Calculated properties

Formula & System & Method & Remark & log₁₀ of uptake rate on TiSi$_{2}$(001) over SiO$_{2}$ (lower limit, 250 °C) & Upper-bound log10 uptake-rate ratio TiSi$_{2}$(001)/SiO$_{2}$ at 250 °C \\
\hline
bare C54-TiSi$_{2}$(001) surface relative to amorphous SiO$_{2}$ (OH density 4.1 nm⁻²) & initial uptake of tricarbonyl(trimethylenemethane)ruthenium after the inhibitor butanal (100 Pa; a layer with a one-molecule gap in each cell wherever it stays), precursor pressure at the surface 10 Pa & transition-state theory on optB88-vdW//r²SCAN+rVV10 (no better than guessing on published processes) & r2SCAN+rVV10 missed its lab check on sticking probabilities; first steps on ideal surfaces, not a film's selectivity; one patch of a glass that a learned potential made; the limits are for a further step that takes 1 s or no time; the reference surface relaxed to a lower form; the slab has a lower form; this approach missed its lab check on selectivity; uptake on TiSi2(001) may be too low & -10.1 & -7.8 \\